DFT results

Q: What does r²SCAN give for amorphous Si83Sc9Ti8 oxynitride with 9% N (remark: a learned potential made the glass)?
A: The calculated gap with tail states is 2.725 eV.